Computed values

1. Mg4Rh5Sc (P4/mmm): SevenNet-0 (machine-learned potential) formation energy from the elements -0.61 eV per atom